First-principles data

a-Si:H with C_H = 10 at.% (simulation cell: H12Si108), one Xe atom, at one cell's lowest site, centred 2.82 Å from the nearest atom of the undisturbed glass, closest contact Xe to Si 3.05 Å, at rest | r²SCAN+rVV10 (remark: a learned potential made the glass) | net atomic charge on Xe (Bader) -0.02 e | maximum displacement magnitude among the glass matrix atoms 0.23 Å | glass strain energy 0.34 eV
hydroxylated anatase TiO2(001) surface (4.7 terminal OH/nm²), Xe atom (bonded to 2 F) of intact adsorbed XeF2, coverage 0.78 per nm² | r²SCAN on r²SCAN+rVV10 geometries (remark: the real surface's full reconstruction is left out; at best metastable, as a reacted form is lower) | net Bader charge of the xenon atom in the ground state 1.22 e